Computed values

## zinc-blende germanium carbide (space group F-43m, no. 216)
rSCAN results
remark: doubtful: it includes the strain energy of another functional's geometry
energy per atom referenced to the Pm structure: -461.3 meV atom⁻¹

## wurtzite SiGe (space group P63mc)
r²SCAN results
remark: doubtful: it includes the strain energy of another functional's geometry
energy per atom referenced to the Pm structure: 16.29 meV atom⁻¹

## CdZnS2 (space group P-4m2)
Stillinger-Weber (force field) results
energy per atom referenced to the Pm structure: -5.48 meV atom⁻¹

## tetragonal barium titanate
GGA-PBEsol results
energy per atom referenced to the Pm structure: 0.82 meV atom⁻¹

## GaAlN2 (space group P3m1, no. 156)
MACE-MPA-0 (machine-learned potential) results
energy per atom referenced to the Pm structure: 3.92 meV atom⁻¹

## HgZnTe2 (space group P-4m2, no. 115)
PET-OMat-S (machine-learned potential) results
energy per atom referenced to the Pm structure: -176.1 meV atom⁻¹

## RhCo (space group Pm-3m, no. 221)
GGA-PBE results
remark: doubtful: it includes the strain energy of another functional's geometry
energy per atom referenced to the Pm structure: 93.14 meV atom⁻¹

## In3GaN4 (space group P3m1, no. 156)
r²SCAN results
remark: doubtful: it includes the strain energy of another functional's geometry
energy per atom referenced to the Pm structure: 20.40 meV atom⁻¹

## Na2TaNbO6 (space group P4/mmm, no. 123)
r²SCAN results
remark: doubtful: it includes the strain energy of another functional's geometry
energy per atom referenced to the Pm structure: 6.19 meV atom⁻¹

## SiSn (space group F-43m)
PET-OMat-S (machine-learned potential) results
energy per atom referenced to the Pm structure: -23.89 meV atom⁻¹

## RuCo (space group R-3m, no. 166)
SevenNet-l3i5 (machine-learned potential) results
remark: not the ground state
energy per atom referenced to the Pm structure: 14.37 meV atom⁻¹

## Cd4SeTe3 (space group Cm)
r²SCAN+rVV10 results
remark: doubtful: it includes the strain energy of another functional's geometry
energy per atom referenced to the Pm structure: 0.86 meV atom⁻¹